Simulation summary

Formula & Case & Functional & Remark & Nuclear quadrupole coupling constant C_Q of ¹⁷O [MHz] \\
\hline
amorphous In-Ga oxide (In:Ga = 3:1) & O atom (bonded to 3 In and 1 Ga; 3.27 Å from the defect) at an O vacancy holding one H (charge +1; as H on metal; the missing O was bonded to 4 In; nearest metals In at 2.0 Å, In at 2.2 Å, In at 2.4 Å, In at 2.6 Å and In at 3.3 Å) & LAK on r²SCAN geometries & such values missed their lab check; a learned potential made the glass & 1.25 \\